DFT results

Magnesium incorporated on the gallium sublattice neighboring a gallium monovacancy in beta-Ga₂O₃ in C2/m, monoclinic (on Ga bonded to 4 O at 1.84 Å on average and Ga bonded to 4 O at 1.84 Å on average, magnetization 2 μB per cell at charge +2 and 1 μB per cell at charge +1) was studied in HISS (remark: the same atoms are lower as another defect; such values missed their lab check), where its spectral width of the emission at T = 0 K (e⁻ capture, initial q = +2) equals 0.62 eV. Silicon incorporated on the hafnium sublattice neighboring an oxygen monovacancy in ZrHfO₄ in Pc, monoclinic (O site, 2 Hf + 1 Zr neighbours at a mean 2.11 Å, net moment 0 μB at charge 0 and 1 μB at charge -1, metastable form at charge -1) was studied in r²SCAN (remark: it has rearranged away from the named sites; the host also self-traps holes; such values missed their lab check), where its 0 K emission peak width (FWHM) for capture of a VBM hole by the -1 charge state equals 0.49 eV. Vanadium (V, which isn't a vacancy) on Si's site next to a vacancy of Si in 4H-SiC in P63mc (on the hexagonal site of Si and the quasi-cubic site of Si, net spin 1 μB at charge 0 and 2 μB at charge -1) was studied in HSE06 (remark: the same atoms are lower as another defect; the spin is unsure; may be a broken-symmetry spin state; such values missed their lab check), where its spectral width of the emission at T = 0 K (e⁻ capture, initial q = 0) equals 0.33 eV and its 0 K emission peak width (FWHM) for capture of a VBM hole by the -1 charge state equals 0.33 eV. Lead incorporated on the zinc sublattice in zincblende ZnS (M_tot = 0 μ_B at q = +2, M_tot = 1 μ_B at q = +1) was studied in DD-r2SCAN (remark: such values missed their lab check), where its spectral width of the emission at T = 0 K (e⁻ capture, initial q = +2) equals 0.36 eV. Within HSE06, a hafnium monovacancy neighboring an oxygen monovacancy in monoclinic HfO₂ (O sublattice position coordinated by 3 Hf atoms, mean separation 2.08 Å, total spin magnetization 0 μB (charge state -2), 1 μB (charge state -3), metastable state of the -3 defect) (remark: the host also self-traps holes; such values missed their lab check) is found to have a 0 K emission peak width (FWHM) for capture of a VBM hole by the -3 charge state of 0.54 eV. A substitutional tin dopant neighboring nickel in an interstitial position in diamond cubic Si in Fd3̄m, cubic (M_tot = 1 μ_B at q = +1, M_tot = 0 μ_B at q = 0) was studied in HSE06 (remark: the pair isn't bound at some charges; such values missed their lab check), where its spectral width of the emission at T = 0 K (e⁻ capture, initial q = +1) equals 0.09 eV. Tc on Si's site in beta-Si3N4 in P63/m (net spin 1 μB at charge 0 and 0 μB at charge -1) was studied in r²SCAN (remark: such values missed their lab check), where its spectral width of the emission at T = 0 K (e⁻ capture, initial q = 0) equals 0.50 eV and its 0 K emission peak width (FWHM) for capture of a VBM hole by the -1 charge state equals 0.50 eV. Within r²SCAN, a substitutional gold dopant in diamond (C) (M_tot = 2 μ_B at q = -1, M_tot = 1 μ_B at q = -2) (remark: such values missed their lab check) is found to have a 0 K emission peak width (FWHM) for capture of a VBM hole by the -2 charge state of 0.15 eV. Ruthenium in an interstitial position in zincblende GaAs in F4̄3m, cubic (M_tot = 0 μ_B at q = +2, M_tot = 1 μ_B at q = +1) was studied in HSE06 (remark: such values missed their lab check), where its spectral width of the emission at T = 0 K (e⁻ capture, initial q = +2) equals 0.12 eV. Within HSE06, zinc incorporated on the boron sublattice in c-BN (M_tot = 1 μ_B at q = 0, M_tot = 0 μ_B at q = -1) (remark: such values missed their lab check) is found to have a spectral width of the emission at T = 0 K (e⁻ capture, initial q = 0) of 0.52 eV. Within r²SCAN, nickel incorporated on the yttrium sublattice in cubic Y₂O₃ (Y sublattice position coordinated by 6 O atoms, mean separation 2.28 Å, total spin magnetization 2 μB (charge state -1), 1 μB (charge state -2), metastable state of the -2 defect) (remark: one vibration describes it poorly; the host also self-traps holes; such values missed their lab check) is found to have a 0 K emission peak width (FWHM) for capture of a VBM hole by the -2 charge state of 0.45 eV. Within DD-r2SCAN, fluorine incorporated on the oxygen sublattice neighboring tin incorporated on the silicon sublattice in low quartz (SiO₂) (total magnetic moment 1 μB for q = 0 and 0 μB for q = -1, metastable configuration at q = -1) (remark: it has rearranged away from the named sites; such values missed their lab check) is found to have a spectral width of the emission at T = 0 K (e⁻ capture, initial q = 0) of 0.58 eV and a 0 K emission peak width (FWHM) for capture of a VBM hole by the -1 charge state of 0.57 eV. Within HISS, N on O's site in hexagonal La2O3 in P-3m1 (net spin 1 μB at charge +2 and 0 μB at charge +1) (remark: one charge is never the lowest (negative U); such values missed their lab check) is found to have a spectral width of the emission at T = 0 K (e⁻ capture, initial q = +2) of 0.49 eV. Pd on Ga's site in zinc-blende GaP in F-43m (net spin 3 μB at charge 0 and 2 μB at charge -1) was studied in DD-r2SCAN (remark: the spin is unsure; such values missed their lab check), where its spectral width of the emission at T = 0 K (e⁻ capture, initial q = 0) equals 0.13 eV and its 0 K emission peak width (FWHM) for capture of a VBM hole by the -1 charge state equals 0.15 eV. Osmium incorporated on the cadmium sublattice in zincblende CdTe in F4̄3m, cubic (M_tot = 1 μ_B at q = +1, M_tot = 2 μ_B at q = 0) was studied in HISS (remark: the spin is unsure; such values missed their lab check), where its spectral width of the emission at T = 0 K (e⁻ capture, initial q = +1) equals 0.12 eV and its 0 K emission peak width (FWHM) for capture of a VBM hole by the 0 charge state equals 0.12 eV. Within DD-r2SCAN, Sr on Al's site in wurtzite AlN in P63mc (net spin 2 μB at charge +1 and 1 μB at charge 0) (remark: such values missed their lab check) is found to have a spectral width of the emission at T = 0 K (e⁻ capture, initial q = +1) of 0.49 eV. Tellurium incorporated on the oxygen sublattice in bixbyite In₂O₃ (M_tot = 0 μ_B at q = +2, M_tot = 1 μ_B at q = +1) was studied in DD-r2SCAN (remark: one charge is never the lowest (negative U); the host also self-traps holes; such values missed their lab check), where its 0 K emission peak width (FWHM) for capture of a VBM hole by the +1 charge state equals 0.47 eV. Within DD-r2SCAN, technetium incorporated on the zirconium sublattice in monoclinic ZrO₂ in P2₁/c, monoclinic (M_tot = 1 μ_B at q = -4, M_tot = 0 μ_B at q = -5) (remark: one charge is never the lowest (negative U); the host also self-traps holes; such values missed their lab check) is found to have a 0 K emission peak width (FWHM) for capture of a VBM hole by the -5 charge state of 0.50 eV. Phosphorus incorporated on the selenium sublattice in 2H-WSe₂ in P6₃/mmc, hexagonal (M_tot = 1 μ_B at q = 0, M_tot = 0 μ_B at q = -1) was studied in DD-r2SCAN (remark: depends on the cell's size; such values missed their lab check), where its spectral width of the emission at T = 0 K (e⁻ capture, initial q = 0) equals 0.06 eV and its 0 K emission peak width (FWHM) for capture of a VBM hole by the -1 charge state equals 0.04 eV. Within DD-r2SCAN, lithium incorporated on the gallium sublattice neighboring zinc incorporated on the gallium sublattice in wurtzite GaN in P6₃mc, hexagonal (M_tot = 2 μ_B at q = +1, M_tot = 1 μ_B at q = 0) (remark: such values missed their lab check) is found to have a spectral width of the emission at T = 0 K (e⁻ capture, initial q = +1) of 0.52 eV. Within HISS, a magnesium monovacancy in rocksalt MgO (M_tot = 3 μ_B at q = +1, M_tot = 2 μ_B at q = 0) (remark: such values missed their lab check) is found to have a spectral width of the emission at T = 0 K (e⁻ capture, initial q = +1) of 0.67 eV. Within DD-r2SCAN, iridium incorporated on the silicon sublattice in zincblende SiGe in F4̄3m, cubic (ordered alloy, total magnetic moment 0 μB for q = +1 and 1 μB for q = 0) (remark: such values missed their lab check) is found to have a spectral width of the emission at T = 0 K (e⁻ capture, initial q = +1) of 0.09 eV and a 0 K emission peak width (FWHM) for capture of a VBM hole by the 0 charge state of 0.09 eV. Gallium incorporated on the aluminum sublattice neighboring hydrogen in an interstitial position in alpha-Al₂O₃ in R3̄c, rhombohedral (M_tot = 1 μ_B at q = 0, M_tot = 0 μ_B at q = -1) was studied in HSE06 (remark: one charge is never the lowest (negative U); such values missed their lab check), where its spectral width of the emission at T = 0 K (e⁻ capture, initial q = 0) equals 0.81 eV and its 0 K emission peak width (FWHM) for capture of a VBM hole by the -1 charge state equals 0.76 eV. Within r²SCAN, La on Ca's site in CaF2 in Fm-3m (net spin 1 μB at charge 0 and 0 μB at charge -1, in a metastable form at charge 0) (remark: such values missed their lab check) is found to have a 0 K emission peak width (FWHM) for capture of a VBM hole by the -1 charge state of 0.56 eV.